Compound & Symmetry & Method & Result \\
\hline
PtSnS$_{2}$Se$_{2}$ & P2/m, #10 & PBE+D3(BJ) & calculated density 6.869 g/cm3; average nearest-neighbor distance 2.478 angstrom; cell length a 5.417 angstrom; b-axis lattice constant 3.736 angstrom; cell length c 6.403 angstrom; conventional unit cell angle β 91.17 deg \\
wurtzite BiIn & - & GGA-PBE & calculated density 6.686 g/cm3; average nearest-neighbor distance 2.963 angstrom; cell length a 4.836 angstrom; cell length c 7.941 angstrom; mean bond length between the Bi site and its 4 nearest neighbours 2.967 angstrom \\